Calculated properties

We ran r2SCAN on HSE06 geometries on Si on La's site next to a vacancy of O in hexagonal La2O3 (P-3m1) (charge +2, spin 1/2, on the O site with 6 La at a mean 2.73 Å, about Cs symmetry, nucleus: La with 6 O at 2.32 to 2.70 Å, 4.14 Å from the atom with the most spin, mean of 2 alike) (remark: the isotropic part lacks core polarization) and found that its isotropic ¹³⁹La hyperfine coupling a is 123 MHz and its axial ¹³⁹La hyperfine coupling b (A∥ = a + 2b) is 16.0 MHz.